monoclinic Hf₂PtS₄Se₂ (space group C2/m, No. 12)
functional: r2SCAN+D3(BJ)
E_f: -1.3 eV atom⁻¹

monoclinic AgAsO₂ (space group P2₁/m, No. 11)
functional: PBEsol
E_f: -0.7 eV atom⁻¹

monoclinic LaNiAl (space group C2/m, No. 12)
functional: vdW-DF2
remark: doubtful: it includes the strain energy of another functional's geometry
E_f: -0.5 eV atom⁻¹

orthorhombic Ga₃AlP₂Bi₂ (space group Amm2, No. 38)
functional: r²SCAN
E_f: -0.2 eV atom⁻¹

trigonal Hf₂W₃CN₄ (space group P3m1, No. 156)
functional: PBEsol
E_f: -0.8 eV atom⁻¹

tetragonal Ti₃HfCN₃ (space group P4mm, No. 99)
functional: AM05
remark: doubtful: it includes the strain energy of another functional's geometry
E_f: -1.6 eV atom⁻¹

orthorhombic Mo₂BC (space group Amm2, No. 38)
functional: HSE06
E_f: 0.1 eV atom⁻¹

Heusler FeCo2Sn (space group Fm-3m)
functional: RPA@PBEsol
remark: doubtful: it includes the strain energy of another functional's geometry
E_f: -0.1 eV atom⁻¹